DFT results

Q: What does r²SCAN give for the (100) surface of SrTe3O8 in P42/m (ending in half a plane of O over O and 2 O, from the bulk band edges)?
A: The ionization potential is 7.7 eV.

Q: What does HSE give for the BaO2Sn(100) surface in #14 (O termination above Sn and O, from the bulk band edges)?
A: The ionization potential is 5.6 eV.

Task: estimate the r²SCAN+U result for the CaCrO3(010) surface in #62 (CaO termination above O, from the bulk band edges).
Answer: ionization potential 3.5 eV

Q: What does HSE give for the BiInS3(101) surface in #11 (S termination above S and In, from the bulk band edges)?
A: The ionization potential is 6.5 eV.

Q: What does r²SCAN+rVV10 give for the BiSiTe3(11-26) surface in #162 (Te (out of BiSiTe3) termination above Si0.5Te1.5 (out of BiSiTe3), BiSi0.5Te1.5 (out of BiSiTe3), BiSiTe2 (out of BiSiTe3) and BiSiTe3, from the bulk band edges)?
A: The ionization potential is 5.0 eV.

Q: What does r²SCAN give for the (10-10) surface of SrCu2GeS4 in P3221 (ending in half a plane of S over S and Cu, from the bulk band edges)?
A: The ionization potential is 5.0 eV.

Q: What does r²SCAN give for the CoGeS(001) surface in #14 (Ge termination above S, from the bulk band edges)?
A: The ionization potential is 4.9 eV.

Task: estimate the HSE result for the F6Mn4O(201) surface in #137 (3 F termination above O, 3 F and 4 Mn, from the bulk band edges).
Answer: ionization potential 6.4 eV